crystal & system & functional & remark & vacancy binding energy, Eb, with a neighbouring Mo vacancy (positive if attractive) [eV] & energy barrier for hopping into an adjacent Mo vacancy [eV] & ΔEa vs Mo self-diffusion, vacancy hop (barrier difference − binding) [eV] \\
\hline
V substituting for Mo in amorphous Mo2C & average over sites & r2SCAN meta-GGA & not checked against measurements; a learned potential made the glass; sites were chosen for an easy hop of the host's atom & -0.13 & 0.69 & -0.05 \\